Simulation summary

hybrid DFT (HSE06) run on ZrNa₂O₃ [C2/m, monoclinic] finished: theoretical minimum direct energy gap = 6.13 eV